TiTa3C3 (space group R3m), Nb substituting for Ta (site 1 of 3), 1 in 12 / DFT (LDA) / substitution energy: 0.08 eV